First-principles data

MgO(111) (hydroxylated, initial bridging OH: 13.1 nm⁻², OH replaced by Cl: 9.8 nm⁻²), reaction OH(surface) + HCl(g) → Cl(surface) + H2O(g), 0.92 nm² supercell; HSE06//r2SCAN+rVV10 (remark: not checked against measurements; a rebuilt layer, which a real surface needn't reach; this coverage is unstable against its neighbours, or a lower structure was missed); mean reaction energy (from zero up to this coverage): 0.32 eV; mean reaction energy (from 6.6 per nm² up to this coverage): 0.63 eV
4H-SiC(0001), with one H on each top Si atom, after adsorbing 24.4 O per nm², reaction 1/2 O2(g) → O(surface), 0.98 nm² supercell; r2SCAN+rVV10 (remark: this method missed its lab check on metals; a rebuilt layer, which a real surface needn't reach; on the hexagonally stacked one of this polytype's two terraces); mean reaction energy (from zero up to this coverage): -3.75 eV; mean reaction energy (from 12.2 per nm² up to this coverage): -3.00 eV
initially bare Ru(0001), after adsorbing 7.9 Cl per nm², reaction HCl(g) → Cl(surface) + 1/2 H2(g), 0.76 nm² cell; r2SCAN+rVV10 (remark: this method missed its lab check); mean reaction energy (from zero up to this coverage): -1.52 eV
clean TiN(100) surface after uptake of 16.8 H atoms/nm², reaction 1/2 H2(g) → H(surface), 0.71 nm² supercell; RPBE//r2SCAN+rVV10 (remark: not checked against measurements; a rebuilt layer, which a real surface needn't reach); mean reaction energy (from zero up to this coverage): 0.12 eV; mean reaction energy (from 11.2 per nm² up to this coverage): 0.09 eV
wurtzite ZnO(0001) hydroxylated with 5.6 bridging OH per nm², after adsorption of 0.9 HCl per nm², reaction HCl(g) → HCl(surface, split or whole), 1.08 nm² supercell; RPBE//r2SCAN+rVV10 (remark: not checked against measurements; a rebuilt layer, which a real surface needn't reach; the polar slab has an unscreened field); mean reaction energy (from zero up to this coverage): -1.86 eV
hydroxylated bixbyite Y2O3(111) surface bearing 3.1 bridging OH/nm², after 0.5 OH/nm² were substituted by Cl, reaction OH(surface) + HCl(g) → Cl(surface) + H2O(g), 1.94 nm² supercell; rev-vdW-DF2//r2SCAN+rVV10 (remark: not checked against measurements); mean reaction energy (from zero up to this coverage): -0.99 eV
initially clean bixbyite In2O3(111) with 0.6 O atoms per nm² each replaced by 2 Cl, reaction O(surface) + Cl2(g) → 2 Cl(surface) + 1/2 O2(g), 1.78 nm² supercell; r2SCAN+rVV10 (remark: not checked against measurements); mean reaction energy (from zero up to this coverage): -2.70 eV
molybdenum (110) surface, bare before adsorption, with 3.6 × 10¹⁴ F atoms/cm² adsorbed, reaction F(g) → F(surface), 0.84 nm² supercell; rev-vdW-DF2//r2SCAN+rVV10 (remark: r2SCAN+rVV10 missed its lab check); mean reaction energy (from zero up to this coverage): -5.26 eV
restructured clean β-Ga2O3(010) after a surface hydrogen uptake of 2.9 atoms nm⁻², reaction H(g) → H(surface), 1.37 nm² supercell; HSE06//r2SCAN+rVV10 (remark: not checked against measurements; a rebuilt layer, which a real surface needn't reach); mean reaction energy (from zero up to this coverage): -2.90 eV
initially unpassivated, dimerized silicon (100) in the buckled p(2×2) structure, after adsorbing 8.5 chlorine atoms per nm², reaction HCl(g) → Cl(surface) + 1/2 H2(g), 1.18 nm² supercell; r2SCAN+rVV10 (remark: this method missed its lab check on metals; a rebuilt layer, which a real surface needn't reach); mean reaction energy (from zero up to this coverage): -1.51 eV
initially bare NiAl(110), after adsorbing 8.7 F per nm², reaction F(g) → F(surface), 0.92 nm² cell; r2SCAN+rVV10 (remark: this method missed its lab check; a rebuilt layer, which a real surface needn't reach); mean reaction energy (from zero up to this coverage): -5.22 eV
copper (111) surface, bare before adsorption, with 27.3 × 10¹⁴ F atoms/cm² adsorbed, reaction HF(g) → F(surface) + 1/2 H2(g), 0.66 nm² supercell; rev-vdW-DF2//r2SCAN+rVV10 (remark: r2SCAN+rVV10 missed its lab check; a rebuilt layer, which a real surface needn't reach; its electronic state is in doubt); mean reaction energy (from zero up to this coverage): 0.25 eV
initially clean monoclinic HfO2(-111) with 5.3 O per nm² each replaced by 2 Br, reaction O(surface) + Br2(g) → 2 Br(surface) + 1/2 O2(g), 1.31 nm² supercell; RPBE//r2SCAN+rVV10 (remark: not checked against measurements; a rebuilt layer, which a real surface needn't reach); mean reaction energy (from zero up to this coverage): 1.21 eV
platinum (111) surface, bare before adsorption, with 11.2 × 10¹⁴ Cl atoms/cm² adsorbed, reaction HCl(g) → Cl(surface) + 1/2 H2(g), 0.80 nm² supercell; rev-vdW-DF2//r2SCAN+rVV10 (remark: r2SCAN+rVV10 missed its lab check; a rebuilt layer, which a real surface needn't reach; r2SCAN+rVV10's magnetism here may be an artefact); mean reaction energy (from zero up to this coverage): -0.27 eV
rearranged form of bare β-Si3N4(0001), after replacing 2 N by 3 O at 4.0 places per nm², reaction 2 N(surface) + 3/2 O2(g) → 3 O(surface) + N2(g), 1.50 nm² supercell; HSE06//r2SCAN+rVV10 (remark: not checked against measurements; a rebuilt layer, which a real surface needn't reach; its edge-sharing tetrahedra may be unusually reactive); mean reaction energy (from zero up to this coverage): -10.96 eV
iridium (111) surface, bare before adsorption, with 3.9 × 10¹⁴ N atoms/cm² adsorbed, reaction 1/2 N2(g) → N(surface), 0.76 nm² supercell; RPBE//r2SCAN+rVV10 (remark: r2SCAN+rVV10 missed its lab check); mean reaction energy (from zero up to this coverage): 0.26 eV; mean reaction energy (from 1.3 per nm² up to this coverage): 0.31 eV
Si0.5Ge0.5(100)-(2×1), one H per dimer atom, with 3.3 H per nm² then replaced by Br, reaction H(surface) + HBr(g) → Br(surface) + H2(g), 1.23 nm² supercell; HSE06//r2SCAN+rVV10 (remark: r2SCAN+rVV10 missed its lab check on metals; one random arrangement of the alloy); mean reaction energy (from zero up to this coverage): -0.71 eV; mean reaction energy (from 1.6 per nm² up to this coverage): -0.70 eV
initially bare AlN(10-10), after replacing 4.3 N per nm² by 3 Cl each, reaction N(surface) + 3/2 Cl2(g) → 3 Cl(surface) + 1/2 N2(g), 0.93 nm² supercell; RPBE//r2SCAN+rVV10 (remark: not checked against measurements; a rebuilt layer, which a real surface needn't reach); mean reaction energy (from zero up to this coverage): -4.46 eV
initially bare Al(110), after adsorbing 2.2 F per nm², reaction HF(g) → F(surface) + 1/2 H2(g), 0.90 nm² cell; rev-vdW-DF2//r2SCAN+rVV10 (remark: r2SCAN+rVV10 missed its lab check); mean reaction energy (from zero up to this coverage): -1.61 eV
HCl-adsorbed rutile SnO2(110) (surface density 0.8 HCl nm⁻², no preadsorbed species), reaction HCl(g) → HCl(surface, split or whole), 1.29 nm² supercell; HSE06//r2SCAN+rVV10 (remark: not checked against measurements; sensitive to the slab's thickness); mean reaction energy (from zero up to this coverage): -2.16 eV
clean RuAl(110) surface after uptake of 12.0 H atoms/nm², reaction 1/2 H2(g) → H(surface), 1.00 nm² supercell; RPBE//r2SCAN+rVV10 (remark: r2SCAN+rVV10 missed its lab check; r2SCAN+rVV10's magnetism here may be an artefact); mean reaction energy (from zero up to this coverage): -0.46 eV; mean reaction energy (from 8.0 per nm² up to this coverage): -0.21 eV
tungsten (110) surface, bare before adsorption, with 1.2 × 10¹⁴ O atoms/cm² adsorbed, reaction O(g) → O(surface), 0.85 nm² supercell; r2SCAN+rVV10 (remark: this method missed its lab check); mean reaction energy (from zero up to this coverage): -7.33 eV
GaN(0001), with OH on three in four of the top Ga atoms and H2O on the rest, after replacing 5.7 OH per nm² by Br, reaction OH(surface) + 1/2 Br2(g) → Br(surface) + 1/2 O2(g) + 1/2 H2(g), 1.05 nm² cell; r2SCAN+rVV10 (remark: not checked against measurements; a rebuilt layer, which a real surface needn't reach; the polar slab has an unscreened field; the starting surface has a lower form); mean reaction energy (from zero up to this coverage): 1.43 eV
nickel (111) surface, bare before adsorption, with 1.6 × 10¹⁴ Cl atoms/cm² adsorbed, reaction Cl(g) → Cl(surface), 0.62 nm² supercell; rev-vdW-DF2//r2SCAN+rVV10 (remark: r2SCAN+rVV10 missed its lab check); mean reaction energy (from zero up to this coverage): -3.61 eV
clean InP(110) surface after uptake of 8.2 H atoms/nm², reaction H(g) → H(surface), 1.47 nm² supercell; rev-vdW-DF2//r2SCAN+rVV10 (remark: r2SCAN+rVV10 missed its lab check on metals); mean reaction energy (from zero up to this coverage): -2.60 eV
rearranged surface-fluorinated m-ZrO2(-111) slab bearing F, with a further 2 F substituted for each of 4.5 O atoms per nm², reaction O(surface) + F2(g) → 2 F(surface) + 1/2 O2(g), 1.33 nm² supercell; RPBE//r2SCAN+rVV10 (remark: not checked against measurements; a rebuilt layer, which a real surface needn't reach); mean reaction energy (from zero up to this coverage): -3.99 eV
rearranged form of amorphous SiO2 with OH, after replacing 1.4 OH per nm² by F, reaction OH(surface) + HF(g) → F(surface) + H2O(g), 1.45 nm² cell; RPBE//r2SCAN+rVV10 (remark: not checked against measurements; one patch of a glass that a learned potential made); mean reaction energy (from zero up to this coverage): -0.40 eV; mean reaction energy (from 0.7 per nm² up to this coverage): -0.41 eV
Cl adsorbed on clean cubic TaN(100), coverage 2.6 nm⁻², reaction Cl(g) → Cl(surface), 0.77 nm² supercell; r2SCAN+rVV10 (remark: not checked against measurements; the starting surface has a lower form); mean reaction energy (from zero up to this coverage): -4.39 eV
initially unpassivated, dimerized diamond (100) in the symmetric (2×1) structure, after adsorbing 23.7 hydrogen atoms per nm², reaction H(g) → H(surface), 1.01 nm² supercell; RPBE//r2SCAN+rVV10 (remark: r2SCAN+rVV10 missed its lab check on metals; a rebuilt layer, which a real surface needn't reach; r2SCAN+rVV10's magnetism here may be an artefact); mean reaction energy (from zero up to this coverage): -3.44 eV
initially bare Ag(100), after adsorbing 12.0 Cl per nm², reaction HCl(g) → Cl(surface) + 1/2 H2(g), 1.33 nm² cell; rev-vdW-DF2//r2SCAN+rVV10 (remark: r2SCAN+rVV10 missed its lab check; a rebuilt layer, which a real surface needn't reach); mean reaction energy (from zero up to this coverage): -0.49 eV
initially bare rutile TiO2(110), after replacing 5.2 O per nm² by 2 Br each, reaction O(surface) + 2 HBr(g) → 2 Br(surface) + H2O(g), 1.15 nm² cell; RPBE//r2SCAN+rVV10 (remark: not checked against measurements; a rebuilt layer, which a real surface needn't reach; sensitive to the slab's thickness); mean reaction energy (from zero up to this coverage): -0.02 eV; mean reaction energy (from 3.5 per nm² up to this coverage): -0.33 eV